Simulation summary

| Compound | Space group | Case | Functional | Remark | Result |
|---|---|---|---|---|---|
| Cl diffusion along the coincidence interface of Cu(111) with Ta-terminated rock-salt TaN(111) | - | matched at 13:9 surface cells, rotated by 13.9°, TaN strained by -2.3% and -2.3% | RPBE | the same calculation in r2SCAN missed its lab check; an idealized interface | activation energy including any defect formation (along [-101]) 1.40 eV; activation energy including any defect formation (along [1-21]) 1.40 eV; activation energy in the easiest direction minus the bulk's 0.15 eV; activation energy in the easiest direction minus the bulk's, plus the segregation energy -0.57 eV |
| gallium zinc oxide (amorphous, 5 Ga per 1 Zn) | - | Ga atom (bonded to 4 O; 3.97 Å from the defect) at interstitial H (charge -1; as H on metal; nearest metals Ga at 1.6 Å, Ga at 2.7 Å, Ga at 3.2 Å, Ga at 3.2 Å and Zn at 3.4 Å) | r2SCAN | such values missed their lab check; a learned potential made the glass; usually not the lowest form at this charge; includes a lasting rearrangement of the glass; the sign means little, as η is near 1 | quadrupole coupling C_Q of ⁷¹Ga 13.9 MHz; field-gradient asymmetry η 0.97 |
| GaP | F-43m | interstitial Ni at the perfect screw dislocation, Burgers vector 1/2⟨110⟩, line along ⟨110⟩, core structure: glide set, reconstructed with a double period, one defect per 15.4 Å of line | r2SCAN | this method missed its lab check in Si | binding energy to the dislocation (positive if they attract, charge 0) 1.19 eV |
| bare Al(111) slab | - | Ga atom (in C4H10Ga; bonded to 2 C, and to 3 Al of the surface) of reacted GaEt3 (split into C4H10Ga (on Al) and C2H5 (on Al)), coverage 0.91 per nm² | RPBE ΔSCF on r2SCAN+rVV10 geometries | not checked against measurements; other products may be lower | core-level Ga 2p3/2 binding-energy shift (relative to Ga bonded to 3 C in gaseous GaEt3, after adding the adsorbate-free surface's work function) -2.54 eV |
| acetic acid-induced Ta–O scission in TaO(OH)2-OTaO(OH)2 (a cluster mimicking Ta2O5) in aqueous medium | - | 3 further explicit waters, etchant at 1 mol/L, a path on which the metal first binds the new group | r2SCAN-D4/SMD//B3LYP-D4 | this method missed its lab check; includes the metal's uptake of water; the metal may hold too few waters; forms with a further bridge, which can be much lower, were left out | Gibbs energy of the reactant complex relative to the separated reactants (25 °C) -76.4 kJ/mol; Gibbs energy of the third intermediate relative to the separated reactants (with the bond whole and a new group other than water on the metal, 25 °C) -57.7 kJ/mol |
| Mo(acac)3 adsorbed on Mo(110) precovered with 24.0 B per nm² | - | 1.75 nm² cell, acac: acetylacetonate | RPBE//rev-vdW-DF2 | the same calculation in rev-vdW-DF2 missed its lab check on clean surfaces; the search may have missed a lower arrangement of the layer; it binds differently on the clean surface | change in adsorption energy from the clean surface (positive if weaker) 2.48 eV |
| NH3-facilitated reaction of water with SiH(SiH3)(OH)-SiH3 (a silicon cluster model) that breaks the Si–Si bond in aqueous solution | - | 3 further explicit waters, etchant at 1 mol/L, associative path | PBE0-D3(BJ)/SMD//B3LYP-D4 | this method missed its lab check | Gibbs energy of the reactant complex relative to the separated reactants (25 °C) 9.3 kJ/mol; Gibbs energy of the first transition state relative to the separated reactants (Si-O forms and H transfer, 25 °C) 44.5 kJ/mol; Gibbs energy of the first intermediate relative to the separated reactants (adduct, 25 °C) 40.5 kJ/mol; Gibbs energy of the second transition state relative to the separated reactants (Si-Si breaks, 25 °C) 53.1 kJ/mol; Gibbs energy of the second intermediate relative to the separated reactants (with the bond broken and a new group on the center, 25 °C) 34.5 kJ/mol; Gibbs energy of the third transition state relative to the separated reactants (H transfer, 25 °C) 35.6 kJ/mol |
| adsorbate-free (100) surface of Si0.5Ge0.5 with p(2×2)-ordered tilted dimers | - | Si atom (in Cl5Si2; bonded to 2 Cl and Si, and to Ge of the surface) of reacted Si2Cl6 (split into Cl5Si2 (on Ge) and Cl (on Si)), coverage 0.82 per nm² | HSE06 ΔSCF on r2SCAN+rVV10 geometries | not checked against measurements; one random arrangement of the alloy; other products may be lower | core-level Si 2p3/2 binding-energy shift (relative to Si bonded to 3 Cl and Si in gaseous Si2Cl6) -2.54 eV |